Calculated properties

[PBEsol] B2 KCl, (110) surface, d_slab = 13.2 Å: surface energy = 0.2 J/m2; vs measured: KCl (Fm-3m): mean surface energy 0.11 J/m² (298 K)
[PBEsol] ZrSeS, sheet: theoretical band gap = 0.6 eV